Simulation summary

Crystal, Symmetry, Case, Functional, Remark, Result
hafnia, #29, "H-La pair (Hᵢ–La_{Hf}), charge +1, spin 1/2, about C1 symmetry, nucleus: Hf with 7 O at 2.02 to 2.29 Å, 2.09 Å from the atom with the most spin", r2SCAN on HSE06 geometries, "a lower, rearranged state exists; the electron may be partly the host's own", Voronoi atomic spin population ρ -0.010 electrons
reaction Ni(CH2CHCH2)(Cp)* → Ni(cyclo[CCHCHCHCH])(CH2CHCH2)* + H* on Ni-terminated δ-Ni2Si(100) (axes b < a < c) precovered with 1.9 CH2CHCH2 per nm², -, simulation cell of 1.05 nm² in the surface plane, optB88-vdW//rev-vdW-DF2, "the same calculation in rev-vdW-DF2 missed its lab check on clean surfaces' barriers; the barrier may be too high, as the path starts above the reactants' lowest state", saddle-point energy with respect to the gaseous reactant -0.71 eV
H/Si(110) at a coverage of one H on every top-layer Si atom, -, "etch step (*Si)(*SiH)2Si• + CF4(g) → (*Si)(*SiH)2SiF + CF3(g) (the dangling bond taking F from CF4), periodic slab with a lateral area of 1.25 nm²", r2SCAN+rVV10, -, Si-F distance at the transition state (a bond that the reaction forms) 2.05 Å; scissile F–C bond length in the transition structure 1.71 Å; TS imag. freq. (lower limit) 685 cm^-1
initially unpassivated GaAs(110) with hydrogen adsorbed to an areal density of 4.4 atoms/nm², -, "removal of one surface atom as AsH3(g), lateral cell area of 1.35 nm²", r2SCAN+rVV10, not checked against measurements; an upper bound, "minimum removal energy over the sites sampled, any ligands coming from the surface 2.85 eV"
luzonite Ga3AlAs4, P-43m, "Ni on Al's site, an ordered alloy, in the growth that favours it most, with chemical potentials relative to the elements of -0.36 eV for Ni and -1.02 eV for Al", r2SCAN with HSE06 band edges, not checked against measurements, ΔE_f(q = +2) with the Fermi energy at the VBM 2.06 eV; ΔE_f(q = 0) with the Fermi energy at the VBM 1.42 eV; ΔE_f(q = -1) with the Fermi energy at the VBM 2.01 eV; ΔE_f(q = -2) with the Fermi energy at the VBM 3.39 eV; ΔE_f(q = -3) with the Fermi energy at the VBM 5.32 eV; formation energy with the Fermi level at midgap 1.17 eV
amorphous indium gallium zinc oxide with an atomic ratio of In:Ga:Zn = 3:1:2, -, "O atom (neighbours Ga at 1.87 Å (which has 4 O), Zn at 2.19 Å (4 O), In at 2.31 Å (5 O), In at 2.35 Å (5 O); 2.79 Å from the defect) at an O vacancy (charge +2; the missing O was bonded to 3 In and 1 Zn; nearest metals In at 2.4 Å, In at 2.4 Å, In at 2.4 Å, Zn at 2.9 Å and In at 3.2 Å), convolved with a 1 eV broadening function, energies calibrated on the observed peak of ZnO", LAK with a full core hole on r2SCAN geometries, not checked against measurements; a learned potential made the glass, oxygen K-edge photoabsorption cross section at peak 1 of 3 1.06 Mb; X-ray absorption cross-section σ at the 2nd of 3 O K-edge peaks 0.47 Mb; O K-edge absorption cross section at the 3rd of 3 peaks 0.50 Mb
rock-salt MgO with 1 Sc for Mg and 1 N for O in 16 formula units, -, "lowest arrangement found, stress-free, space group I4mm, pseudocubic axes a ≤ b ≤ c, single domain at 0 K and fixed strain", r2SCAN+rVV10 with PBEsol's Born charges and ε∞, "this method missed its lab check; r2SCAN+rVV10 misses the rise in permittivity seen in real (Be,Mg)O films", average total (electronic + ionic) dielectric constant 10.7; zero-frequency relative permittivity along a 10.6; static permittivity in the b direction 10.6; c-axis static dielectric constant 10.9
reaction Rh(acac)(cod)* → Rh(cyclo[CCH2CH2CHCHCH2CH2CH])(acac)* + H* on Rh(211) precovered with 5.6 Al per nm², -, "1.78 nm² cell, acac: acetylacetonate, cod: 1,5-cyclooctadiene", optB88-vdW//rev-vdW-DF2, the same calculation in rev-vdW-DF2 missed its lab check on clean surfaces' barriers; it may split as it lands, activation barrier relative to the adsorbed reactant 0.77 eV
corundum (aluminum oxide), -, "vacancy-La pair (V_{O}–La_{Al}), global-minimum configuration found for each charge state", HSE06 hybrid DFT, the supercell may bias an open shell's anisotropy; not checked against measurements, "thermodynamic transition level ε(+2/+1) relative to the valence band maximum at a hydrostatic volumetric strain of -1.5% 4.193 eV; thermodynamic transition level ε(+2/+1) relative to the valence band maximum at a hydrostatic volumetric strain of +1.5% 4.271 eV; defect level E(+2/+1) − E_v, (001) biaxial strain of -2% 4.567 eV; defect level E(+2/+1) − E_v, (001) biaxial strain of +2% 3.796 eV; thermodynamic transition level (+2/+1) relative to the valence band maximum, uniaxial stress along [100] giving -1% strain, energetically preferred orientation 4.269 eV; thermodynamic transition level (+2/+1) relative to the valence band maximum, uniaxial stress along [100] giving +1% strain, energetically preferred orientation 4.144 eV"
reaction Sc(Me-amd)Cp2* → Sc(CH3NC(CH3)NCH2)Cp2* + H* on Sc/Si-terminated ScSi(010) (axes c < a < b), -, "Me-amd: N,N'-dimethylacetamidinate", rev-vdW-DF2, this method missed its lab check; further bonds break past the saddle, saddle-point energy with respect to the gaseous reactant -1.58 eV
ligand-exchange reaction SiH₂Cl₂ + Si(CH₃)₃[N(CH₃)₂] → SiHCl₂N(CH₃)₂ + SiH(CH₃)₃ in the gas phase, -, -, ωB97M-V//ωB97X-D3(BJ), "not checked against measurements; part of the path wasn't followed, so the barrier may be higher", enthalpy of the singlet transition state relative to the separated reactants at 298 K 90.5 kJ/mol
bond-breaking step CH₃CH₂OH* → CH₃CHOH* + hydrogen adatom on ruthenium (0001) with a preadsorbed CH₂CHCH₂ density of 2.9 nm⁻², -, simulation cell of 1.02 nm² in the surface plane, harmonic transition-state theory on rev-vdW-DF2, this method missed its lab check on clean surfaces' barriers, "log10(k_f/s⁻¹) at 200 °C 4.3; log10(k_f/s⁻¹) at 300 °C 5.6; log10(k_f/s⁻¹) at 400 °C 6.6; log10 of the reverse rate constant in s⁻¹ at 300 °C, per site at unit coverages 3.8"
As2Se3, C2/m, "interstitial Ta, with the pure elements as reservoirs", HSE06 hybrid DFT, a lower state may be missing; the guest may have taken a host atom's site; a hybrid suits this metal reservoir poorly; not checked against measurements, formation energy with the Fermi level at midgap -0.67 eV; lowest-formation-energy charge state at midgap 3 e; ΔE_f(q = +3) with the Fermi energy at the VBM -2.20 eV
the aqueous oxidation of the Ge-H bond of GeH(SiH3)F-H (a cluster model of SiGe) by H2O2, -, "3 further explicit waters, etchant at 1 mol/L, an alternative to the lowest path found, one-step oxidation", ωB97M-V/SMD//B3LYP-D4, "this method missed its lab check; probably too high, as this functional overestimates saddles with a long O-O bond; ωB97M-V's barriers for Ge and SiGe are far above those from measured etch rates", Gibbs free energy barrier at 25 °C (largest rise from the reactants or any preceding minimum) 146.4 kJ/mol
CuZn, Pm-3m, "in shear on (110) along [1-11], other stresses relaxed", RPBE, "so low a stress is rough, and there may be a later peak", shear component of the Cauchy stress at an imposed shear strain of 5.2% 0.37 GPa; shear component of the Cauchy stress at an imposed shear strain of 7% 0.26 GPa
the reaction SiH3Cl* → SiH3* + Cl* on Si-terminated NbSi2(10-12) precovered with 3.9 N(CH3)2 per nm², -, 1.53 nm² cell, optB88-vdW//rev-vdW-DF2, "the same calculation in rev-vdW-DF2 missed its lab check on clean surfaces' barriers; an adsorbed state may be short-lived; the layer rearranges into a higher form than its reference, and a lower one may exist; only an estimate, as no saddle converged", activation barrier relative to the adsorbed reactant 0.52 eV
clean (010)-oriented β-Ga₂O₃ slab, -, "reaction GaCl3* + NMe3(g) → GaCl3(NMe3)* at a top Ga atom (originally bonded to 3 O), lateral cell area of 1.37 nm²", rev-vdW-DF2//r2SCAN+rVV10, "not checked against measurements; a state may be metastable; the surface is metastable, as it has a lower form", ΔE of ligand uptake -0.80 eV
gaseous V(N(CH3)2)3(SiH3), -, -, ωB97M-V//ωB97X-D3(BJ), -, spin multiplicity M of the ground electronic state 2
the product complex of the gas-phase ligand exchange Rh(C2H4)2(acac) + GeH4 → RhH(C2H4)2 + GeH3OC(CH3)(CHC(CH3)(O)), -, singlet; acac: acetylacetonate, ωB97X-D3(BJ), -, Ge-O bond distance (bond that forms during the reaction) 1.84 Å; Ge-O Mayer bond order (bond formed by the reaction) 0.92
the reaction H2* + Br* → HBr* + H* on Si-terminated HfSi(210) (axes b < c < a), -, -, r2SCAN+rVV10//rev-vdW-DF2, "the same calculation in rev-vdW-DF2 missed its lab check; probably too high; no saddle, and the path may rise further", energy barrier of the proposed pathway from the isolated adsorbed reactants 2.16 eV
tantalum mononitride, #189, migration of the Cr interstitial, r2SCAN meta-GGA, not checked against measurements; a lower path may be missing, E_m along [001] 1.27 eV; E_m (3D) 1.34 eV
amorphous indium-gallium oxide (3:1 In:Ga), -, "O atom (bonded to 2 In and 1 Ga; to 2 In and 2 Ga without the defect; 3.59 Å from the defect) at interstitial H (charge -1; as a hydroxyl; nearest metals Ga at 2.4 Å, In at 2.6 Å, In at 2.7 Å, In at 2.8 Å and In at 2.9 Å)", LAK on r2SCAN geometries, "such values missed their lab check; a learned potential made the glass; metals trap two of the electrons, and in HSE06 such forms are almost never as stable as charge +1; includes a lasting rearrangement of the glass", ¹⁷O C_Q 3.61 MHz
bond-breaking step IrF₆* → IrF₅* + fluorine adatom on iridium (211) with a preadsorbed CO density of 7.3 nm⁻², -, simulation cell of 1.09 nm² in the surface plane, rev-vdW-DF2, "this method missed its lab check on clean surfaces' barriers; the layer has a lower arrangement that the search missed; the barrier may be too high, as the path starts above the reactants' lowest state; the layer rearranges into a higher form than its reference, and a lower one may exist", activation barrier relative to the adsorbed reactant 0.66 eV
a-Si₃N₄ surface at coverages of 4.3 nm⁻² for NH₂ and 4.3 nm⁻² for NH, -, "etch step (*N)2SiF2 + HF(g) → (*N)SiF3 + *NH (HF breaking the Si-N back bond; once the site has reacted with 1 HF), Si site with initial bond lengths Si-F 1.59, 1.60 Å and Si-N 1.72, 1.73 Å, breaking the 1.72 Å bond, 1.16 nm² cell", transition-state theory on r2SCAN+rVV10, "this method missed its lab check on barriers; its edge-sharing tetrahedra may be unusually reactive; one patch of a glass that a learned potential made; one site of one small amorphous model; the surface is metastable, as it has a lower form", log10 of the reaction rate per free site in s⁻¹ from the gas phase at 1 Torr and 250 °C -2.7; log10 of the reaction rate per free site in s⁻¹ from the gas phase at 1 Torr and 600 °C -0.6; base-10 logarithm of the first-order rate constant in s⁻¹ for reaction of the adsorbed reactant at 25 °C -10.0; base-10 logarithm of the first-order rate constant in s⁻¹ for reaction of the adsorbed reactant at 250 °C -0.3; base-10 logarithm of the first-order rate constant in s⁻¹ for reaction of the adsorbed reactant at 600 °C 4.8